Calculated properties

At the r2SCAN shifted to the HSE06 gap level, K3SeF7 (P4/mbm) shows a refractive index at long wavelengths of 1.56, an electronic permittivity of 2.44, a refractive index at 589 nm of 1.58, a birefringence at long wavelengths of 0.012, a birefringence at 589 nm of 0.011 and a Abbe number of 36.